Computed values

According to hybrid DFT (HSE06), the orthorhombic ZrPdGe(001) surface in Pnma (7.7 Å thick film) (remark: doubtful: it includes the strain energy of another functional's geometry) has a surface energy of 2.30 J m-2.
According to DFT-PBEsol, the rhombohedral CdCN$_{2}$(10$\bar{1}$0) surface in R$\bar{3}$m (4.1 Å thick film) has a surface energy of 0.92 J m-2.
According to optB88-vdW, the (11-20) surface of FePt2Ni2 in R3m (8.0 Å film) (remark: doubtful: it includes the strain energy of another functional's geometry) has a surface energy of 2.42 J m-2.
According to mBEEF, the tetragonal Sc$_{2}$HfIn(110) surface in P4/mmm (4.6 Å thick film) (remark: doubtful: it includes the strain energy of another functional's geometry) has a surface energy of 1.13 J m-2.
According to HSE03, the tetragonal Al$_{2}$SiSe(110) surface in I$\bar{4}$2d (8.0 Å thick film) (remark: doubtful: it includes the strain energy of another functional's geometry) has a surface energy of 0.74 J m-2.
According to DFT (r2SCAN), the (110) surface of V2MoAu in P4/mmm (11.0 Å film) has a surface energy of 2.14 J m-2.
According to r2SCAN+SOC, the monoclinic MgAg$_{3}$ZnGa(100) surface in P2$_{1}$/m (14.8 Å thick film) (remark: doubtful: it includes the strain energy of another functional's geometry) has a surface energy of 1.02 J m-2.
According to DFT (LDA), the tetragonal Pb$_{5}$Se$_{4}$Te(100) surface in I4/mmm (8.7 Å thick film) (remark: doubtful: it includes the strain energy of another functional's geometry) has a surface energy of 0.38 J m-2.